{"formula": "amorphous InGaZnO4", "case": "Ga atom (with a share of the trapped electrons; neighbours O at 1.92, 1.96 and 1.97 Å; nearest metal Zn at 2.46 Å; 2.87 Å from the defect) at an O vacancy holding one H (charge -1; as H on metal; the missing O was bonded to 1 In, 2 Ga and 1 Zn; nearest metals Zn at 1.8 Å, Ga at 2.2 Å, Ga at 2.4 Å, In at 2.5 Å and Ga at 2.9 Å)", "xc": "LAK ΔSCF on r2SCAN geometries", "remark": "not checked against measurements; a learned potential made the glass; it may ionize in a larger cell; metals trap two of the electrons, and in HSE06 such forms are almost never as stable as charge +1; includes a lasting rearrangement of the glass; without the cell's charged background, about 0.2 eV higher per unit of positive charge", "ΔEB(Ga 2p) with respect to the pristine-film Ga average [eV]": -0.30}
{"formula": "Cl-passivated Si(100)-2×1 with each dimer atom bonded to one Cl", "case": "reaction HfCl4 → HfCl4 (which only trades Cl with the surface, and is left with no bond to it), in-plane cell area 1.18 nm²", "xc": "ωB97M-V//r2SCAN+rVV10", "remark": "r2SCAN+rVV10 missed its lab check on barriers", "reaction barrier from the adsorbed state [eV]": 0.82, "ETS relative to the separated reactants [eV]": 0.43}